With rev-vdW-DF2, we obtain for adsorbed CH on Si-terminated Mo₃Si(110) carrying 11.8 pre-adsorbed N per nm² (surface cell area 1.35 nm²) (remark: the surface itself rearranges; the layer rearranges into a higher form than its reference, and a lower one may exist; the layer has a lower arrangement that the search missed; may include a further rebuilding of the surface) a shortest C-Si distance (adsorbate C, surface Si) of 1.83 Å, a shortest C-Mo distance (adsorbate C, surface Mo) of 2.32 Å and a carbon–hydrogen bond length in the adsorbate of 1.10 Å.
With rev-vdW-DF2, we obtain for CH adsorbed on silicon-terminated TaSi₂(101̄2) after deposition of 15.7 at./nm² of silicon (surface cell area 1.53 nm²) (remark: the surface itself rearranges; the layer rearranges into a higher form than its reference, and a lower one may exist; an adsorbed state may be short-lived; the layer has a lower arrangement that the search missed; the layer is metastable) a shortest C-Si distance (adsorbate C, surface Si) of 1.88 Å and a carbon–hydrogen bond length in the adsorbate of 1.10 Å.
With rev-vdW-DF2, we obtain for C* on Si-terminated NbSi₂(101̄2) pre-covered with 13.7 Si nm⁻² (surface cell area 1.53 nm²) (remark: the layer has a lower arrangement that the search missed) a shortest C-Si distance (adsorbate C, surface Si) of 1.86 Å.